Calculated properties

We ran r2SCAN+rVV10 on AlCl3 adsorption on fluorinated bixbyite In2O3(111), bridging F coverage 3.4 nm⁻² (molecular adsorption, coverage 0.56 nm⁻²) (remark: a bond of the surface opens) and found that its q_ads (Bader, net) is 0.14 e and its adsorption-induced vacuum level shift is 0.30 eV.

We ran r2SCAN+rVV10 on TiCl4 on monoclinic HfO2(001) after fluorination to 7.6 bridging F per square nanometre (molecular adsorption, coverage 0.95 nm⁻²) (remark: one of several forms of this termination; the surface is metastable, as it has a lower form) and found that its q_ads (Bader, net) is -0.04 e and its adsorption-induced vacuum level shift is 0.33 eV.

We ran r2SCAN+rVV10 on pyridine on clean Ru(0001) (molecular adsorption, coverage 0.99 nm⁻²) and found that its q_ads (Bader, net) is -0.53 e and its adsorbate-induced work function change is -0.87 eV.

When SiBr2Cl adsorbed on Si-terminated ZrSi2(021) (axes c < a < b) is calculated with rev-vdW-DF2, the total net Bader charge summed over the adsorbate atoms is -0.47 e, the work-function difference between the surface with and without the adsorbate, one adsorbate per 0.92 nm² is -0.05 eV and the ω_max of the adsorbate (harmonic) is 513 cm^-1.

When SiH4 adsorbed on bare α-quartz SiO2(0001), closed by siloxane bridges (coverage 0.70 per nm², intact) is calculated with r2SCAN+rVV10, the q_ads (Bader, net) is 0.01 e and the adsorption-induced vacuum level shift is 0.02 eV.

We ran rev-vdW-DF2 on Ni(iPr-dad)2 adsorbed on Al/Ni-terminated NiAl(110) precovered with 12.2 Al per nm² (1.64 nm² cell, iPr-dad: 1,4-diisopropyl-1,4-diazabutadiene) and found that its total net Bader charge summed over the adsorbate atoms is -0.26 e, its change in work function due to adsorption is -1.06 eV and its ω_max of the adsorbate (harmonic) is 3081 cm^-1.

When AlCl2* on Rh(211) is calculated with rev-vdW-DF2 (remark: some starts fell apart, so it may be short-lived), the total net Bader charge summed over the adsorbate atoms is 0.78 e, the work-function difference between the surface with and without the adsorbate, one adsorbate per 1.07 nm² is 0.09 eV and the ω_max of the adsorbate (harmonic) is 455 cm^-1.

When MoO2(CH3)I* on Mo(111) is calculated with rev-vdW-DF2, the total net Bader charge summed over the adsorbate atoms is -1.98 e, the work-function difference between the surface with and without the adsorbate, one adsorbate per 1.2 nm² is 0.01 eV and the ω_max of the adsorbate (harmonic) is 2782 cm^-1.

We ran rev-vdW-DF2 on W(CH2)(CH3)/t-WSi2(112) (Si-terminated) and found that its total net Bader charge summed over the adsorbate atoms is -0.57 e, its work-function difference between the surface with and without the adsorbate, one adsorbate per 1.24 nm² is -0.29 eV and its ω_max of the adsorbate (harmonic) is 3020 cm^-1.

We ran rev-vdW-DF2 on SiHOCH3* on Si-terminated TaSi2(10-12) (remark: the surface itself rearranges) and found that its total net Bader charge summed over the adsorbate atoms is -0.28 e, its work-function difference between the surface with and without the adsorbate, one adsorbate per 1.53 nm² is -0.27 eV and its ω_max of the adsorbate (harmonic) is 3025 cm^-1.

When SiHCl3 adsorbed on monolayer MoS2 (freestanding) (molecular adsorption, coverage 0.72 nm⁻²) is calculated with r2SCAN+rVV10, the q_ads (Bader, net) is 0.00 e and the adsorption-induced vacuum level shift is -0.24 eV.

When atomic O adsorbed on Ge(100)-(2×1), with one H on each dimer atom (coverage 0.78 per nm²) is calculated with r2SCAN+rVV10 (remark: at best metastable, as a reacted form is lower in r2SCAN+rVV10; a bond of the surface opens), the q_ads (Bader, net) is -1.25 e, the adsorption-induced vacuum level shift is 0.14 eV and the adsorbate spin magnetic moment from Hirshfeld partitioning (absolute value) is 0.00 μ_B.

We ran rev-vdW-DF2 on Si2H6* on Si-terminated C54-TiSi2(111) precovered by Br* at 8.8 nm⁻² (in-plane cell area 1.36 nm²) (remark: the surface itself rearranges; the layer has a lower arrangement that the search missed; may include a further rebuilding of the surface; the layer is metastable) and found that its total net Bader charge summed over the adsorbate atoms is 0.00 e, its change in work function due to adsorption is -0.03 eV and its ω_max of the adsorbate (harmonic) is 2167 cm^-1.

When CCHCHCHCC* on O-precovered Ir(111), 5.8 O nm⁻² (in-plane cell area 1.03 nm²) is calculated with rev-vdW-DF2, the total net Bader charge summed over the adsorbate atoms is -0.48 e, the change in work function due to adsorption is -1.06 eV and the ω_max of the adsorbate (harmonic) is 3098 cm^-1.

We ran rev-vdW-DF2 on CH3N(CH2)CH3* on Al-terminated Al3Ta(110) and found that its total net Bader charge summed over the adsorbate atoms is -0.83 e, its work-function difference between the surface with and without the adsorbate, one adsorbate per 1.4 nm² is -0.44 eV and its ω_max of the adsorbate (harmonic) is 3020 cm^-1.

When C2* on W(110) is calculated with rev-vdW-DF2, the total net Bader charge summed over the adsorbate atoms is -1.57 e, the work-function difference between the surface with and without the adsorbate, one adsorbate per 1.14 nm² is 0.09 eV and the ω_max of the adsorbate (harmonic) is 1338 cm^-1.

When Mo(NH)(PF3)4 adsorbed on Mo/N-terminated β-Mo2N(001) is calculated with rev-vdW-DF2 (remark: some starts fell apart, so it may be short-lived), the total net Bader charge summed over the adsorbate atoms is -1.62 e, the work-function difference between the surface with and without the adsorbate, one adsorbate per 1.62 nm² is 0.77 eV and the ω_max of the adsorbate (harmonic) is 3322 cm^-1.

When NbBr2* on Si-terminated NbSi2(10-12) is calculated with rev-vdW-DF2 (remark: the surface itself rearranges), the total net Bader charge summed over the adsorbate atoms is -0.22 e, the work-function difference between the surface with and without the adsorbate, one adsorbate per 1.53 nm² is -0.17 eV and the ω_max of the adsorbate (harmonic) is 230 cm^-1.

We ran r2SCAN+rVV10 on SF6 adsorbed on hydroxylated anatase TiO2(001), with 4.7 terminal OH per nm² (coverage 0.78 per nm², intact) (remark: the real surface's reconstruction is left out) and found that its q_ads (Bader, net) is -0.02 e and its adsorption-induced vacuum level shift is -0.10 eV.

When CHCHC adsorbed on Ni/Si-terminated NiSi(111) is calculated with rev-vdW-DF2, the total net Bader charge summed over the adsorbate atoms is -2.18 e, the work-function difference between the surface with and without the adsorbate, one adsorbate per 1.16 nm² is -0.23 eV and the ω_max of the adsorbate (harmonic) is 3072 cm^-1.

We ran r2SCAN+rVV10 on HNMe2 adsorbed on TiN(111), with a full layer of NH in the places of the next N (molecular adsorption, coverage 1.08 nm⁻²) (remark: an idealized termination) and found that its q_ads (Bader, net) is -0.02 e and its adsorbate-induced work function change is 0.28 eV.

When adsorbed CH3CCH3 on Co/Si-terminated CoSi(100) is calculated with rev-vdW-DF2, the total net Bader charge summed over the adsorbate atoms is -0.74 e, the work-function difference between the surface with and without the adsorbate, one adsorbate per 1.17 nm² is -0.47 eV and the ω_max of the adsorbate (harmonic) is 3012 cm^-1.

When CHCHCHCHC adsorbed on Si-terminated TiSi(210) (axes b < c < a) is calculated with rev-vdW-DF2, the total net Bader charge summed over the adsorbate atoms is -2.50 e, the work-function difference between the surface with and without the adsorbate, one adsorbate per 0.97 nm² is -0.26 eV and the ω_max of the adsorbate (harmonic) is 3059 cm^-1.

We ran r2SCAN+rVV10 on Ta(NtBu)(NEt2)3 adsorbed on bare Cu(111) (molecular adsorption, coverage 0.67 nm⁻²) and found that its q_ads (Bader, net) is -0.01 e and its adsorbate-induced work function change is -0.99 eV.

When Ru(CH3C(CH2)C(CH2)CH2)(CO)3 adsorbed on Ru/Si-terminated CsCl-type RuSi(110) is calculated with rev-vdW-DF2, the total net Bader charge summed over the adsorbate atoms is -0.84 e, the work-function difference between the surface with and without the adsorbate, one adsorbate per 1.7 nm² is -0.18 eV and the ω_max of the adsorbate (harmonic) is 3179 cm^-1.

We ran r2SCAN+rVV10 on W(CO)6 adsorbed on a freestanding graphene sheet (molecular adsorption, coverage 0.77 nm⁻²) and found that its q_ads (Bader, net) is -0.02 e and its adsorbate-induced work function change is 0.02 eV.

When NH2 adsorbed on bare Si0.5Ge0.5(100), with buckled dimers (p(2×2)) (coverage 0.82 per nm², intact) is calculated with r2SCAN+rVV10 (remark: one random arrangement of the alloy), the q_ads (Bader, net) is -0.78 e, the adsorption-induced vacuum level shift is -0.34 eV and the adsorbate spin magnetic moment from Hirshfeld partitioning (absolute value) is 0.00 μ_B.

We ran r2SCAN+rVV10 on Pt(MeCp)Me3 adsorbed on bare Si(100), with buckled dimers (p(2×2)) (coverage 0.85 per nm², intact) (remark: partly dissociated, with a bond stretched by over 18%; at best metastable, as a reacted form is lower in r2SCAN+rVV10) and found that its q_ads (Bader, net) is -0.54 e and its adsorption-induced vacuum level shift is -0.72 eV.

We ran rev-vdW-DF2 on Al(N(CH3)2)3F* on Al-terminated Al3Ti(110) and found that its total net Bader charge summed over the adsorbate atoms is -1.13 e, its work-function difference between the surface with and without the adsorbate, one adsorbate per 1.87 nm² is -0.46 eV and its ω_max of the adsorbate (harmonic) is 3070 cm^-1.

We ran r2SCAN+rVV10 on Cl/β-Si3N4(10-10) (4.5 NH2 nm⁻², 4.5 NH nm⁻²) (surface coverage 0.76 /nm²) and found that its q_ads (Bader, net) is -0.82 e, its adsorption-induced vacuum level shift is 1.03 eV and its adsorbate spin magnetic moment from Hirshfeld partitioning (absolute value) is 0.00 μ_B.

We ran rev-vdW-DF2 on PH2 adsorbed on Si-terminated NiSi2(111) and found that its total net Bader charge summed over the adsorbate atoms is -0.39 e, its work-function difference between the surface with and without the adsorbate, one adsorbate per 1.15 nm² is -0.01 eV and its ω_max of the adsorbate (harmonic) is 2276 cm^-1.

When CH3CHC adsorbed on Si-terminated Mo5Si3(110) is calculated with rev-vdW-DF2, the total net Bader charge summed over the adsorbate atoms is -1.11 e, the work-function difference between the surface with and without the adsorbate, one adsorbate per 1.01 nm² is -0.38 eV and the ω_max of the adsorbate (harmonic) is 3020 cm^-1.